Simulation summary

the reactant complex of the gas-phase protolysis MoH2Cp2 + HI → MoHCp2I + H2 (singlet) was studied in ωB97X-D3(BJ), where its length of the Mo–H bond that is cleaved in the reaction equals 1.68 Å, its MBO(Mo–H) for the bond broken during the reaction equals 0.80, its length of the H–I bond that is cleaved in the reaction equals 1.66 Å, its MBO(H–I) for the bond broken during the reaction equals 0.85, its r(Mo–I) for the bond made in the reaction equals 4.22 Å and its Mayer bond order of the new Mo–I bond made by the reaction equals 0.05.
Within r2SCAN+rVV10//rev-vdW-DF2, SiI2 adsorbate on the silicon-terminated (112) face of tetragonal-phase WSi2 (remark: the same calculation in rev-vdW-DF2 missed its lab check on binding energies; a pose with a barely broken bond is lower; some starts fell apart, so it may be short-lived) is found to have a harmonic ΔG_ads at 200 °C, 10 Pa of -1.45 eV, a harmonic ΔG_ads at 300 °C, 10 Pa of -1.18 eV and a harmonic ΔG_ads at 400 °C, 10 Pa of -0.91 eV.
An H atom (neighbours Ga at 1.70 Å (which has 3 O), Ga at 1.75 Å (2 O); nearest O at 2.72 and 2.80 Å) at an O vacancy holding one H (charge 0; as H on metal; the missing O was bonded to 2 Ga and 1 Zn; nearest metals Ga at 1.6 Å, Ga at 1.9 Å, Zn at 2.5 Å, Zn at 3.0 Å and Zn at 3.3 Å) in gallium zinc oxide (amorphous, 1 Ga per 1 Zn) was studied in r2SCAN (remark: a learned potential made the glass; this form is never the stable one in HSE06), where its s-orbital spin population in the atom's PAW sphere equals 0.030 electrons.
Within RPBE at r2SCAN's lattice, the O(C)–O(i) complex in 4H-silicon carbide (4H polytype, charge +2, Cs symmetry) is found to have a d(O–C) at the defect of 1.458 Å and an average O–Si distance over 3 Si neighbors of the defect O atom closest to Si of 1.830 Å.
The Zr(Si)–F(i) complex in alpha-quartz silica (charge -1, atom: O with 1 Si at 1.58 Å and 1 Zr at 1.99 Å, 2.0 Å from the defect) was studied in PBEsol ΔSCF on r2SCAN geometries (remark: such values missed their lab check), where its O 1s core-level shift relative to the perfect crystal equals -2.55 eV.
Within one-shot HSE06 on r2SCAN+rVV10 orbitals and geometries, an unsupported (010) nanosheet comprising 2 cationic layers of orthorhombic Pca21-HfO2 (polar axis c, with 2 H2O taken up on each face per 26 Å² cell) (remark: not checked against measurements) is found to have a ΔE vs. bulk m-phase (P21/c) and free H2O at 0 K of 54.2 meV per cation and a parent-crystal ΔE vs. bulk monoclinic (P21/c) of 71.9 meV per cation.
an isolated neutral Ni–Sb atom pair (lowest electronic state found, classical scattering by the repulsive part of the potential, by centre-of-mass energy) was studied in scalar-relativistic PBE0 (remark: not checked against measurements), where its elastic momentum-transfer cross section Q_m at 100 eV equals 4.32 Å², its elastic momentum-transfer cross section Q_m at 300 eV equals 2.79 Å², its elastic momentum-transfer cross section Q_m at 1000 eV equals 1.51 Å² and its elastic momentum-transfer cross section Q_m at 3000 eV equals 0.805 Å².
dissociative electron ionisation of an isolated PO2H molecule into PO2⁺, atomic hydrogen and 2 outgoing electrons was studied in B2GP-PLYP-D3(BJ)//ωB97X-D3(BJ) (remark: not checked against measurements), where its thermochemical threshold E_th(0 K) equals 14.07 eV.
the gas-phase reaction In(NMe2)(OiPr)2 → In(OiPr)2 + NMe2 was studied in a collision-limit estimate on ωB97M-V//PBE0-D3(BJ) (remark: not checked against measurements), where its common logarithm of an upper bound on the high-pressure-limit rate constant in s⁻¹ at 200 °C equals -5.7, its common logarithm of an upper bound on the high-pressure-limit rate constant in s⁻¹ at 300 °C equals -1.4 and its common logarithm of an upper bound on the high-pressure-limit rate constant in s⁻¹ at 400 °C equals 1.7.
Within harmonic transition-state theory on rev-vdW-DF2, the reaction H2O* + Cl* → HCl* + OH* on Al-terminated γ-TiAl(110) (remark: this method missed its lab check on barriers) is found to have a log₁₀(k_−1/s⁻¹), reverse step, per site with θ = 1 for each reacting adsorbate, T = 300 °C of 10.5.
Within transition-state theory on r2SCAN+rVV10, the reaction [O]* + Mo(CO)6 → [O]Mo(CO)5* + CO at a full inhibitor layer of pivalic acid (bound by tBuCOOH → C5H9O* + O* + ½ H2; 2.6 per nm²) on bare molybdenum(110) (1.54 nm² cell, gas at 10 Pa) (remark: not checked against measurements; no saddle was found; the product can fall back, so it assumes a further step that takes 1 s; the products lie above the transition state; with estimated vibrations) is found to have a log10 of the site-normalized net reaction rate in s⁻¹ at 150 °C, with competing channels neglected of -20.9, a log10 of the site-normalized net reaction rate in s⁻¹ at 250 °C, with competing channels neglected of -16.9 and a log10 of the site-normalized net reaction rate in s⁻¹ at 350 °C, with competing channels neglected of -13.8.
ZrCp(NMe2)3 adsorbed on Si0.5Ge0.5(100)-(2×1), with one H on each dimer atom (coverage 0.82 per nm², intact) was studied in ωB97M-V//r2SCAN+rVV10 (remark: not checked against measurements; one random arrangement of the alloy), where its adsorption energy, defined as E(adsorbate/surface) − E(surface) − E(free adsorbate) equals -0.83 eV.
an isolated neutral Fe–Br atom pair (lowest electronic state found, relative to the separate atoms) was studied in scalar-relativistic Hartree-Fock (remark: not checked against measurements), where its interaction energy at a separation of 0.25 Å equals 9438.8 eV, its interaction energy at a separation of 0.3 Å equals 6207.2 eV, its interaction energy at a separation of 0.35 Å equals 4194.2 eV, its interaction energy at a separation of 0.4 Å equals 2847.6 eV, its interaction energy at a separation of 0.45 Å equals 2005.7 eV and its interaction energy at a separation of 0.5 Å equals 1464.2 eV.
Within transition-state theory on RPBE//r2SCAN+rVV10, the reaction AsH3(g) → AsH2* + H* (dissociative adsorption) at the two atoms of one dimer (bare Si and bare Si) on clean Si(001)-2x1 with its in-plane lattice constant changed by +1.5% (2.44 nm² cell) (remark: r2SCAN+rVV10 missed its lab check on barriers) is found to have a log10 k_ads→TS (k in s⁻¹) at 800 °C of 10.7 and a log10 k_ads→TS (k in s⁻¹) at 1000 °C of 11.0.
Within RPBE ΔSCF on r2SCAN+rVV10 geometries, a Mo atom (in Cl2MoO; bonded to O and 2 Cl, and to 2 W of the surface) of the adsorbed product of the step MoO2Cl2 → MoOCl2* + O* on bare W(110) (coverage 0.88 per nm²) (remark: its lab check passed, but had no case like this; its calibration, in a metal, may not carry over; the product may have lower forms; less sure for a transition metal in a compound) is found to have an E_B(Mo 3d5/2) (E_F = 0, calibrated to one experimental line) of 227.92 eV.
An O atom (bonded to 1 Ga and 3 Zn; 3.67 Å from the defect) at an O vacancy holding one H (charge -1; as H on metal; the missing O was bonded to 1 In and 3 Zn; nearest metals Ga at 1.5 Å, In at 1.8 Å, Zn at 2.5 Å, Zn at 2.6 Å and Zn at 3.3 Å) in amorphous In-Ga-Zn-O (In:Ga:Zn = 1:1:4) was studied in HSE06 on r2SCAN geometries (remark: such values missed their lab check; a learned potential made the glass; metals trap two of the electrons, and in HSE06 such forms are almost never as stable as charge +1), where its oxygen-17 quadrupolar coupling C_Q equals 4.17 MHz.
the splitting of the silicon–hydrogen bond of Si(SiH3)(OH)2–H (a cluster mimicking silicon) by the F⁻ anion in water (3 further explicit waters, etchant at 1 mol/L, associative path) was studied in B3LYP-D4/C-PCM (remark: this method missed its lab check), where its rise in G at 25 °C evaluated between the same two points as the ωB97M-V barrier equals 84.3 kJ/mol.
A C atom (bonded to H and 2 C, and to Ti of the surface) of intact adsorbed pyridine on clean (001) face of TiSi2 in the C54 structure (coverage 0.64 per nm²) was studied in r2SCAN+rVV10 (remark: the thin slab distorts; the surface is metastable, as it has a lower form), where its d_C-H equals 1.09 Å, its smallest bonded C–C distance equals 1.36 Å, its longest C-C bond distance equals 1.49 Å, its adsorbate–surface C–Ti bond length equals 2.53 Å and its height above the topmost non-hydrogen atom of the adsorbate-free surface equals 2.3 Å.
Within scalar-relativistic r2SCAN, an isolated pair of neutral Na and Ru atoms (lowest electronic state found, positive if the Ru end is positive) is found to have a μ at 1.8 Å separation of -3.20 D, a μ at 2 Å separation of -3.29 D, a μ at 2.2 Å separation of -3.57 D and a μ at 2.4 Å separation of -3.92 D.
Within HSE06, P6_3mc BeO (stress-free, single domain) (remark: not checked against measurements) is found to have an elastic constant C11 of 464 GPa, an elastic constant C12 of 128 GPa, an elastic constant C13 of 91 GPa, an elastic constant C33 of 502 GPa and an elastic constant C44 of 150 GPa.
h-BN-like AlN with 16.7% Y substitution on the cation sublattice, layers constrained to be planar (stress-free, one quasi-random Al40Y8N48 cell) was studied in HSE06 on r2SCAN+rVV10 geometries (remark: not checked against measurements), where its valence band offset relative to the wurtzite phase (anion-aligned) equals 1.17 eV and its conduction band minimum relative to that of the wurtzite phase, anion-aligned equals -0.18 eV.
the gas-phase reaction TaO(OiPr)3 → TaO(OH)(OiPr)2 + propene was studied in PBE0-D3(BJ), where its imaginary frequency of the transition state (absolute value) equals 1262 cm^-1, its internuclear distance of the partially broken C-H bond in the activated complex equals 1.226 Å, its internuclear distance of the partially broken O-C bond in the activated complex equals 2.274 Å and its transition-state O-H bond length (bond being formed) equals 1.497 Å.
An O atom (bonded to 1 In, 1 Ga and 2 Zn; to 1 In, 1 Ga and 1 Zn without the defect; 3.96 Å from the defect) at interstitial H (charge -1; as H on metal; nearest metals Ga at 1.6 Å, Zn at 2.1 Å, Ga at 2.6 Å, Zn at 2.7 Å and Ga at 3.1 Å) in amorphous In-Ga-Zn oxide (In:Ga:Zn = 1:1:2) was studied in HSE06 on r2SCAN geometries (remark: such values missed their lab check; a learned potential made the glass; usually not the lowest form at this charge), where its oxygen-17 quadrupolar coupling C_Q equals -3.15 MHz.
Within r2SCAN with HSE06 band edges + a polaron self-interaction correction, Ca on Sn's site in rutile SnO2 (P42/mnm) (in the growth that favours it most, with chemical potentials relative to the elements of -5.77 eV for Ca and -3.41 eV for Sn) (remark: not checked against measurements) is found to have a ΔE_f(q = -1) with the Fermi energy at the VBM of 5.71 eV and a formation energy for E_F in the middle of the band gap of 4.28 eV.